Calculated properties

Formula & Symmetry & Case & Method & Remark & Formation energy from the elements [eV per atom] \\
\hline
Cd2MgZn3S6 & Pm & - & vdW-DF3-opt1 & doubtful: it includes the strain energy of another functional's geometry & -0.9 \\
Ti3Cu4Si2 & P-62m & - & DFT-PBEsol & - & -0.5 \\
Ti2Co5Cu & I4/mmm & - & DFT-PBEsol & - & -0.3 \\
Ba3Be3AsP2H3 & R3 & - & DFT-PBEsol & - & -0.7 \\
BaTiV2O8 & P-3m1 & - & DFT-PBEsol & - & -2.8 \\
Fe5Ni6Ga & C2/m & - & DFT-PBEsol & - & -0.1 \\
CaRuCoAs2 & I-4m2 & - & MACE-MPA-0 (machine-learned potential) & - & -0.6 \\
ordered In0.8Al0.2P0.6As0.4 & Imm2 & - & DFT-r2SCAN & - & -0.4 \\
ordered InAl1.5Ga0.5NAs2 & P1 & - & DFT-r2SCAN & doubtful: it includes the strain energy of another functional's geometry & -0.5 \\
Cd3In2O6 & R3m & - & DFT-PBEsol & - & -1.3 \\
B2CV6 & R-3 & - & DFT (LDA) & doubtful: it includes the strain energy of another functional's geometry & -0.3 \\
Ge2SnCl8 & C2/m & - & DFT (LDA) & doubtful: it includes the strain energy of another functional's geometry & -1.0 \\
MnRhCl6 & C2 & sheet, 1 layer & r2SCAN+rVV10 & - & -1.1 \\
SrRuIrGa2 & I-4m2 & - & r2SCAN+SOC & doubtful: it includes the strain energy of another functional's geometry & -0.4 \\
NaF3 & R-3m & - & DFT-PBEsol & - & -1.4 \\
Au5Zn2 & C2/c & - & DFT-PBEsol & - & -0.1 \\
Ru2Ir2CuAl3 & R-3m & - & PET-OMat-S (machine-learned potential) & - & -0.5 \\
Hf3Pt2Ag3 & P-62m & - & AM05 & doubtful: it includes the strain energy of another functional's geometry & -0.5 \\
HfPd2Cu & Pmmn & - & PET-OMAD-S (machine-learned potential) & - & -0.6 \\
ordered ReS0.5Se0.5Te & P-1 & 2D sheet, 1L & DFT-r2SCAN & doubtful: it includes the strain energy of another functional's geometry & -0.3 \\
HfTi2TaN4 & P3m1 & - & DFT-HSE06 & - & -1.6 \\
BiAs2SbSe2Te4 & Pm & - & DFT (LDA) & doubtful: it includes the strain energy of another functional's geometry & -0.1 \\
Rh5Cu & P4/mmm & - & rev-vdW-DF2 & doubtful: it includes the strain energy of another functional's geometry & 0.0 \\
MgPt3O8 & R-3m & - & MACE-MPA-0+D3(BJ) (machine-learned potential) & - & -0.9 \\